DFT results

GGA-PBEsol run on SrAuCuGe2 (space group I-4m2, tetragonal) finished: volume = 19.5 Å³/atom
r²SCAN run on ordered SrHf0.5Ti0.5O3 (space group C2/m, monoclinic), point defect In_Ti, 1 in every 4 substituted finished: net spin moment of the cell = 1 μB, largest spin moment on one atom = 0.109 μB